Computed values

stishovite (SiO2), (001) surface plane, 6.7 Å thick
functional: r2SCAN+D3(BJ)-ATM
surface energy γ: 3.24 J m-2
measured: SiO2 (amorphous): mean surface energy 0.26 J/m² (siloxane (Si-O-Si) surface)

ordered Mg0.5Zn0.5O(010) slab in Pmc21, #26, 11.2 Å thick
functional: LDA
remark: doubtful: it includes the strain energy of another functional's geometry
surface energy γ: 1.57 J m-2

Co1 Fe2 Ni1(110) slab in Pmmm, #47, 4.1 Å thick
functional: PBE
surface energy γ: 2.02 J m-2

In1 N4 Sc2 Y1(010) slab in C2/m, #12, 6.6 Å thick
functional: PBEsol
surface energy γ: 2.17 J m-2

Pt2Mo-type VNi2 in Immm, (010) surface, 5.3 Å film
functional: MEAM (force field)
surface energy γ: 2.54 J m-2

B2 ScRu in Pm-3m, (110) surface, 13.4 Å film
functional: r2SCAN
remark: doubtful: it includes the strain energy of another functional's geometry
surface energy γ: 1.97 J m-2

ordered Hf0.8Zr0.2C(110) slab in C2/m, #12, 12.3 Å thick
functional: PET-OMAD-S (machine-learned potential)
surface energy γ: 3.68 J m-2

Ca1 Ge1 N2(110) slab in I-42d, #122, 3.8 Å thick
functional: PET-MAD-S 1.6 (machine-learned potential)
surface energy γ: 1.41 J m-2

HfMoCN in P3m1, (11-20) surface, 8.9 Å film
functional: LDA
remark: doubtful: it includes the strain energy of another functional's geometry
surface energy γ: 3.24 J m-2

C49 TiSi2 in Cmcm, (100) surface, 7.0 Å film
functional: optB88-vdW
remark: doubtful: it includes the strain energy of another functional's geometry
surface energy γ: 2.06 J m-2

ScCuS2 in P3m1, (11-20) surface, 3.7 Å film
functional: MACE-MPA-0 (machine-learned potential)
surface energy γ: 0.41 J m-2

eta-AuSn4(001) slab in Ccce, #68, 13.0 Å thick
functional: PBEsol
surface energy γ: 0.61 J m-2

C1 Hf1 N1 Zr1(11-20) slab in R3m, #160, 6.5 Å thick
functional: SevenNet-l3i5 (machine-learned potential)
surface energy γ: 2.60 J m-2

Nb2 S1 Sn1(010) slab in Imm2, #44, 7.1 Å thick
functional: PBEsol
surface energy γ: 1.83 J m-2

Mo4 Nb3(100) slab in C2/m, #12, 10.1 Å thick
functional: PBE
surface energy γ: 3.07 J m-2

orthorhombic MgSiN2 in Pna21, (100) surface, 5.3 Å film
functional: PBE
remark: doubtful: it includes the strain energy of another functional's geometry
surface energy γ: 1.88 J m-2

bcc Nb(111) slab, 4.7 Å thick
functional: LDA
surface energy γ: 2.75 J m-2
measured: Nb (Im-3m): mean surface energy 2.1 J/m² (high temperature, printed temperature unit doubtful)

dhcp Co in P63/mmc, (0001) surface, 4.0 Å film
functional: PBEsol
surface energy γ: 2.47 J m-2
measured: Co (Fm-3m): mean surface energy 2.282 J/m² (high temperature, near melting point)

ferroelectric NaNO2(010) slab, 8.2 Å thick
functional: r2SCAN
remark: doubtful: it includes the strain energy of another functional's geometry
surface energy γ: 0.41 J m-2

Bi1 Li3(0001) slab in P63/mmc, #194, 4.3 Å thick
functional: PBE+D3(BJ)
remark: doubtful: it includes the strain energy of another functional's geometry
surface energy γ: 0.61 J m-2

Co6 Ge6 Nb1(10-11) slab in P6/mmm, #191, 7.5 Å thick
functional: PBE
remark: doubtful: it includes the strain energy of another functional's geometry
surface energy γ: 1.69 J m-2

Lu2 N3 Y1(010) slab in Immm, #71, 9.6 Å thick
functional: PET-MAD-S 1.6+D3(BJ) (machine-learned potential)
surface energy γ: 1.62 J m-2

Cu1 Ir1 Lu4 Zn2(10-10) slab in R-3m, #166, 6.9 Å thick
functional: r2SCAN
surface energy γ: 1.49 J m-2

ordered In0.25Ga0.75N(010) slab in Cm, #8, 6.5 Å thick
functional: r2SCAN+D3(BJ)
remark: doubtful: it includes the strain energy of another functional's geometry
surface energy γ: 1.99 J m-2

zinc-blende GaAs in F-43m, (110) surface, 16.1 Å film
functional: vdW-DF-C09
surface energy γ: 0.81 J m-2
measured: surface energy 0.73 J/m² (single crystal, (110) face, indentation bend fracture)

ZrNbC2 in R-3m, (11-20) surface, 9.7 Å film
functional: PET-MAD-S 1.6 (machine-learned potential)
surface energy γ: 3.37 J m-2

Mo1 P2 Zr1(11-20) slab in P-6m2, #187, 9.9 Å thick
functional: PBE
remark: doubtful: it includes the strain energy of another functional's geometry
surface energy γ: 2.03 J m-2

Ge1 Nb1 Si3 Ti1(100) slab in C2, #5, 6.3 Å thick
functional: PBE
remark: doubtful: it includes the strain energy of another functional's geometry
surface energy γ: 1.83 J m-2

Mo2Ga5 in P4/mbm, (100) surface, 9.1 Å film
functional: PBE
surface energy γ: 1.39 J m-2

WZ InP(11-20) slab, 8.4 Å thick
functional: Vashishta (force field)
surface energy γ: 0.52 J m-2
measured: InP (F-43m): surface energy 0.86 J/m² ((110) face, fracture surface energy)

Ag2 In1(11-20) slab in R3m, #160, 9.1 Å thick
functional: MACE-MPA-0 (machine-learned potential)
surface energy γ: 0.50 J m-2

Al2 Ni1(100) slab in C2/m, #12, 12.6 Å thick
functional: EAM (force field)
surface energy γ: 1.61 J m-2